amorphous In-Ga-Zn oxide (In:Ga:Zn = 1:2:1), random O atom, defect-free by r2SCAN with a full core hole (remark: such values missed their lab check; a learned potential made the glass) → O K-edge XAS centroid (528–548 eV, 1 eV broadening, calibrated to the measured ZnO peak, averaged over 64 sites) 538.61 eV, O K-edge absorption centroid (528–548 eV, 1 eV broadening, calibrated to the measured ZnO peak, minimum over 64 sites) 538.06 eV, normalized first moment of the O K-edge XAS over 528–548 eV (1 eV broadening, energy axis aligned to the experimental ZnO peak, highest of 64 sites) 539.14 eV, 1σ scatter in the centre of gravity of the oxygen K-edge absorption among 64 sites 0.27 eV, center of gravity of the O K-edge absorption between 528 and 548 eV, averaged over the 6 sites with 2 Ga and 1 Zn nearest neighbors (1 eV broadening, calibrated against the experimental ZnO peak) 538.78 eV, centre of gravity of the oxygen K-edge absorption spectrum over 528–548 eV, with 1 eV broadening and calibration to the measured peak of ZnO, averaged across the 3 sites with 3 Ga as bonded neighbours 539.10 eV
amorphous multicomponent oxide with In, Ga and Zn cations in a mole ratio of 3:1:2, random O atom, no defects by r2SCAN with half a core hole (remark: such values missed their lab check; a learned potential made the glass) → center of gravity of the O K-edge absorption between 528 and 548 eV, averaged over the 5 sites with 2 In and 1 Zn nearest neighbors (1 eV broadening, calibrated against the experimental ZnO peak) 538.59 eV, center of gravity of the O K-edge absorption between 528 and 548 eV, averaged over the 4 sites with 2 In and 2 Zn nearest neighbors (1 eV broadening, calibrated against the experimental ZnO peak) 538.44 eV, centre of gravity of the oxygen K-edge absorption spectrum over 528–548 eV, with 1 eV broadening and calibration to the measured peak of ZnO, averaged across the 5 sites with 3 In as bonded neighbours 538.49 eV, center of gravity of the O K-edge absorption between 528 and 548 eV, averaged over the 3 sites with 3 In and 1 Ga nearest neighbors (1 eV broadening, calibrated against the experimental ZnO peak) 538.66 eV, center of gravity of the O K-edge absorption between 528 and 548 eV, averaged over the 11 sites with 3 In and 1 Zn nearest neighbors (1 eV broadening, calibrated against the experimental ZnO peak) 538.45 eV, site-averaged O K-edge XANES centroid for O coordinated by 1 In + 1 Ga + 1 Zn (7 sites, range 528–548 eV, broadening 1 eV, aligned to the experimental ZnO peak) 538.69 eV